Simulation summary

[TASK] extra carbon atom in an interstitial position near the SiO2/SiC(11-20) boundary (4H polytype), 4.7 Å from interface 1 in the amorphous SiO2 layer, with 2 O and 1 Si nearest neighbors at charge +2 versus 1 O and 2 Si at charge -2 (remark: one site in one model; one charge is only metastable; not converged with the cell's size; the same calculation in HSE06 missed its lab check): transition level above valence band of 4H-SiC (-1/-2) = 3.22 eV